DFT results

r²SCAN gives monoclinic Cu₂HgSnSe₃S(001) [Cm] (remark: on the second side of (001), next to Cu and S) a barrier to splitting gaseous H2 in r2SCAN of 1.519 eV, an energy of H2's fragments side by side in r2SCAN of 1.42 eV and a transition-state energy for splitting H2 in r2SCAN of 1.52 eV.
the study of doping limits (r2SCAN, against HSE06's band edges) predicts that orthorhombic Li₂CdGeS₄ [Pmn2₁] has a n-type doping limit below the conduction-band bottom of 0.86 eV and a p-type doping limit above the valence-band top of 1.02 eV.
r²SCAN gives tetragonal YPaO₄ [I4₁/amd] a density of 8.26 g/cm³ and a cohesive energy of 7.66 eV/atom.
r2SCAN+rVV10, against HSE06's band edges gives Be in an interstitial position (Beᵢ) in monoclinic K₃DyAs₂S₈ [C2/c] (remark: 4f levels left out) a defect's donor level, below the conduction-band bottom of 1.44 eV, a defect's acceptor level, above the valence-band top of 1.86 eV and a defect's deepest level, from the nearer band edge of 1.33 eV.
RPBE predicts that rhombohedral Ta₂Mo₂C₃(0001) [R3̄m] (slab: large) has an adsorption energy of CO by RPBE of -1.752 eV.
rev-vdW-DF2 gives TiTe5 [Cmcm] a density of 6.03 g/cm³, an energy above competing phases of 9 meV/atom and a states at Fermi level of 0.21 per eV per atom.
r²SCAN gives cubic V₇Ge [Im3̄m] a bulk modulus of 197 GPa.
HSE06 predicts that LiNbO3-type ZnSnO3 [R3c] has a calculated band gap of 3.21 eV. In the lab, it shows a band gap of 3.4 eV.